Simulation summary

ordered Cs0.5K0.5Te0.5Se0.5 (P3m1, #156), -1.2% axial strain in the [11-20] direction by DFT (LDA) => calculated smallest direct gap 0.897 eV
NbRhCoCu (F-43m) by DFT (r2SCAN) => calculated band gap 0.00 eV